| crystal | space group | case | method | remark | result |
|---|---|---|---|---|---|
| melilite-type Sr2CdGe2OS6 | - | - | LDA | doubtful: it includes the strain energy of another functional's geometry | heat of formation -1.3 eV atom⁻¹ |
| Sc2Te3 | No. 2 | V_Te⁰ (site 1 of 6), 40-site supercell | r²SCAN | doubtful: the moment doesn't fit the electron count, so bands are partly filled on this k-mesh | cell spin magnetic moment 1.815 μ_B; max. atomic spin moment ms 0.204 μ_B |